Simulation summary

compound  method  valence band offset of CdCN2 with respect to ZnS [eV]  conduction band offset of CdCN2 with respect to ZnS [eV]
rhombohedral CdCN2(01-12)/cubic ZnS(100) stack  r2SCAN+rVV10 with HSE06 band edges  -0.302  -0.108